Computed values

PBEsol on HSE06 geometries run on monoclinic ZrO2 (P21/c), (Ge_Zr–C_O) defect complex, charge +1, spin 1/2, on the O site with 4 Zr at a mean 2.21 Å, about C1 symmetry, nucleus: Zr with 7 O at 2.01 to 2.43 Å, 3.39 Å from the atom with the most spin (remark: this charge is never the stable one; the isotropic part lacks core polarization) finished: axial ⁹¹Zr hyperfine coupling b (A∥ = a + 2b) = -2.02 MHz